Calculated properties

compound; symmetry; theory; formation energy [eV per atom]
tetragonal Sc14MgHf; P4/mmm, tetragonal; DFT (r2SCAN); 0.1
orthorhombic Fe2Rh3Pd3; Pmmm, orthorhombic; DFT (r2SCAN); -0.1
monoclinic LiY2PtO6; P21/c, monoclinic; DFT (r2SCAN); -2.5
Nd2Hf2O5S2; I4/mmm; DFT (r2SCAN); -3.4
V2W5Mo5; C2/m; DFT (r2SCAN); -0.1
cubic Hg3CdF8; Pm-3m, cubic; DFT (r2SCAN); -1.8
triclinic CuAu2F8; P-1, triclinic; r2SCAN+U+rVV10; -1.4
monoclinic Na3Bi2UTe6; C2/m, monoclinic; r2SCAN+rVV10; -0.8
tetragonal Pd12In3Ge; P4/mmm, tetragonal; DFT (r2SCAN); -0.4
monoclinic Cs3Np2ZrSe6; C2/m, monoclinic; r2SCAN+rVV10; -1.7
hexagonal HfTiSnC; P-6m2, hexagonal; DFT (r2SCAN); -0.8
monoclinic FrH2Cl3; C2/c, monoclinic; r2SCAN+rVV10; -1.2